First-principles data

Calculations on triclinic UHgTl2I6 [P1] with r2SCAN+U yield an opposite-spin valence band edge below the VBM of 0.09 eV and a conduction band edge splitting ΔEc between spin channels of 1.11 eV.
With r2SCAN, we obtain for rhombohedral Cu2Ca2SrSi2 [R-3m] a Re εr at 633 nm wavelength of 10 and an imaginary permittivity ε″ at 633 nm of 25.